DFT results

| compound | space group | system | theory | remark | result |
|---|---|---|---|---|---|
| 2D heterostructure ZrSe2/SiH | - | - | r2SCAN+rVV10 with HSE06 band edges | this method failed a lab check: barrier for holes | hole barrier from the lower sheet into the upper 0.461 eV |
| holmium cobalt nickel boride (HoCoNi2B2) | Cmmm, no. 65 | (021) slab, non-spin-polarized | LDA | - | surface energy 2.44 J/m² |
| cubic CaSe(100)/hexagonal CuAlO2(10-10) interface | - | - | r2SCAN+rVV10 | - | work of separation 0.482 J/m²; shortest distance across 2.52 Å; interface dipole -0.0660 eV |
| monoclinic CuAl(001)/B3 BeTe(100) interface | - | - | r2SCAN+rVV10 | this method failed a lab check: work of separation | work of separation 1.33 J/m² |
| cubic perovskite RbCaF3(100)/trigonal B2O3(10-11) heterojunction, fit 2 | - | - | r2SCAN+rVV10 with HSE06 band edges | - | valence offset (film less substrate) -0.826 eV; conduction offset (film less substrate) -0.623 eV |
| Ta6C2N | Pbcn, no. 60 | - | r2SCAN | - | volume 13.6 Å³ per atom |
| Fm-3m Pb(111) on Pmc21 AlGaN2(010) [wurtzite (10-10)] | - | - | r2SCAN+rVV10 with HSE06 band edges | this method failed a lab check: a barrier's change between two metals on one substrate | electron barrier 1.98 eV; hole barrier 2.41 eV |
| cubic VN(100)/cubic CaSe(100) | - | - | r2SCAN+rVV10 with HSE06 band edges | this method failed a lab check: a barrier's change between two metals on one substrate | electron barrier 1.06 eV; hole barrier 1.78 eV |
| face-centered cubic Al(111)/hexagonal BaNiO3(10-10) | - | - | r2SCAN+rVV10 with HSE06 band edges | this method failed a lab check: a barrier's change between two metals on one substrate | electron barrier 0.582 eV; hole barrier 2.61 eV |
| hafnium indium oxide (Hf3InO) | Pm-3m, no. 221 | - | r2SCAN | - | mass that the first step takes up as Mg 3.6 % |
| Ca2Sb2O7 | Imma | partner: Ag(001) | r2SCAN+rVV10 | - | work of adhesion to Ag(001) by r2SCAN+rVV10 0.80 J/m²; wetting ratio with Ag(001) by r2SCAN+rVV10 0.31; energy of the interface with Ag(001) by r2SCAN+rVV10 2.15 J/m² |
| Fe2ScSiC | Cmcm, no. 63 | - | r2SCAN | - | largest atomic moment 1.62 μB; magnetisation 0.00 T; size of the spin polarisation at Fermi level 0.00 %; lead of parallel spins over the best other order -81.5 meV per magnetic atom |
| cesium potassium germanide (CsK3Ge9) | I4mm, no. 107 | - | r2SCANh | - | calculated least direct gap 1.92 eV; density 3.60 g/cm³; energy above competing phases 35 meV/atom |
| TiAl(101) on YF3(001) | - | - | r2SCAN+rVV10 with HSE06 band edges | - | electron barrier 3.34 eV |
| Pnma LaScO3(111) on Pnma SnSe(100) | - | - | r2SCAN+rVV10 | - | work of separation 0.748 J/m²; shortest distance across 2.14 Å; interface dipole -1.81 eV |
| cubic LaZn(110)/rhombohedral Cs2O(0001) interface | - | - | r2SCAN+rVV10 | - | shortest distance across 3.90 Å; interface dipole 1.48 eV |
| InAs/In0.1875Al0.625Ga0.1875As0.4375Sb0.5625 interface, coherently strained to (001)-oriented InP | - | - | HSE06+SOC | - | electron barrier from the first layer into the second 1.18 eV; hole barrier from the first layer into the second -0.120 eV; calculated first layer's gap 0.319 eV; calculated second layer's gap 1.38 eV |
| Y3Ni2IrAl3 intermetallic | P-62m, no. 189 | - | r2SCAN | - | net moment 0.00 μB per atom |
| rhombohedral CdCl2(0001)/tetragonal BiOI(001) heterojunction | - | - | r2SCAN+rVV10 with HSE06 band edges | - | valence offset (film less substrate) -1.91 eV; conduction offset (film less substrate) 0.942 eV |
| cubic NaCl(100)/cubic GaP(110) heterojunction, fit 2 | - | - | r2SCAN+rVV10 with HSE06 band edges | - | valence offset (film less substrate) -3.01 eV; conduction offset (film less substrate) 1.47 eV |
| cubic GaSb(110)/orthorhombic RuSb2(010) interface | - | - | r2SCAN+rVV10 | - | work of separation 1.34 J/m²; shortest distance across 2.65 Å; interface dipole -0.267 eV |
| B1 KF(100)/monoclinic Ga2O3(100) heterojunction | - | - | r2SCAN+rVV10 with HSE06 band edges | - | valence offset (film less substrate) -1.88 eV; conduction offset (film less substrate) 2.35 eV |
| tetragonal GeO2(100)/cubic Si(100) heterojunction | - | - | r2SCAN+rVV10 with HSE06 band edges | - | valence offset (film less substrate) -3.23 eV; conduction offset (film less substrate) -0.600 eV |
| Fm-3m Cu(111) on R-3m Ba3P2O8(0001) | - | - | r2SCAN+rVV10 with HSE06 band edges | this method failed a lab check: a barrier's change between two metals on one substrate | electron barrier 5.49 eV; hole barrier 1.57 eV |
| cubic PbTe(100)/rhombohedral NaScO2(10-14) heterojunction | - | - | r2SCAN+rVV10 with HSE06 band edges | - | valence offset (film less substrate) 2.53 eV; conduction offset (film less substrate) -2.87 eV |
| Hg0.6875Zn0.3125Se0.125Te0.875/Hg0.5625Mg0.4375Te interface, coherently strained to (001)-oriented CdTe | - | - | HSE06+SOC | - | electron barrier from the first layer into the second 0.538 eV; hole barrier from the first layer into the second 0.361 eV; calculated first layer's gap 0.0683 eV; calculated second layer's gap 0.968 eV |
| Fm-3m Ag(100) on I4/mmm SnF4(001), fit 2 | - | - | r2SCAN+rVV10 | - | shortest distance across 2.28 Å; interface dipole -2.71 eV |
| tetragonal MgF2(110)/cubic CdTe(110) heterojunction | - | - | r2SCAN+rVV10 with HSE06 band edges | - | valence offset (film less substrate) -5.39 eV; conduction offset (film less substrate) 2.95 eV |
| InAs(110) with a ZrC overlayer | - | - | r2SCAN | - | interface energy 0.219 J/m² |
| rutile-type IrO2(110)/B2 PrHg(100) interface, fit 4 | - | - | r2SCAN+rVV10 | - | work of separation 5.01 J/m²; shortest distance across 2.16 Å; contact potential 2.89 eV |
| hexagonal Zn(0001)/cubic SrO(100) | - | - | r2SCAN+rVV10 with HSE06 band edges | this method failed a lab check: a barrier's change between two metals on one substrate | electron barrier 2.20 eV; hole barrier 2.57 eV |
| Fm-3m CaF2(111) on Fm-3m BaSe(100) | - | - | r2SCAN+rVV10 | - | work of separation 0.393 J/m²; shortest distance across 2.69 Å; interface dipole 0.00320 eV |